At the DFT-PBE level, indium metal (001) [Fm-3m, No. 225] (7.2 Å film) shows a distance between the top and bottom atomic planes of the slab of 4.699 Å and a shortest interatomic distance of 3.347 Å. According to PET-MAD-S 1.6 (machine-learned potential), a neutral Li interstitial in Ge3Si [P3m1] (36-atom cell, Ge-rich) has a defect formation enthalpy ΔHf of -0.21 eV.